Simulation summary

HISS run on near-interfacial O-site N in a heterostructure of amorphous Al₂O₃ on bixbyite-phase In₂O₃(001), 7.2 Å into the bixbyite In2O3 from interface 1 (remark: one site in one model; shallow levels aren't counted; includes a wider rearrangement of the stack) finished: charge state of lowest formation energy with E_F at the VBM of In₂O₃ in the bixbyite structure = 3 e, net charge of the most stable defect state when E_F coincides with E_C of bixbyite In₂O₃ = -1 e
DFT-HSE06 run on Sn-substitutional Ag in freestanding ML SnO (remark: such sites, shapes and spins missed their lab check) finished: total magnetic moment (spin only) in charge state +2 = 1 μ_B, nearest-neighbor Ag–O distance in charge state +2 = 2.34 angstrom, Bader (QTAIM) charge of the Ag atom, q = +2 = 0.51 e, total magnetic moment (spin only) in charge state +1 = 0.0 μ_B, nearest-neighbor Ag–O distance in charge state +1 = 2.38 angstrom, Bader (QTAIM) charge of the Ag atom, q = +1 = 0.50 e
rev-vdW-DF2 run on single Fe atom on freestanding pristine monolayer TaS₂ in the 1H phase (remark: not checked against measurements; assumes that the spin changes freely) finished: permeation barrier across the sheet, referenced to the landing site = 2.34 eV
optB88-vdW//r²SCAN+rVV10 run on amorphous HfO2 with 6.7 OH per nm², (cyclopentadienyl)tris(dimethylamido)hafnium adsorbed on a full inhibitor layer of HCOOH (bound by HCOOH + OH* → CHO2* + H2O; 6.7 per nm²), less one molecule per cell,, 1.19 nm² cell (remark: not checked against measurements; one patch of a glass that a learned potential made) finished: non-dissociative adsorption energy (negative if bound) = -1.25 eV